## As3N4Sb, 2D sheet
HSE06 results
remark: doubtful: it includes the strain energy of another functional's geometry
alloy formation energy referenced to the corresponding AsN and SbN sheets: 9.093 meV per atom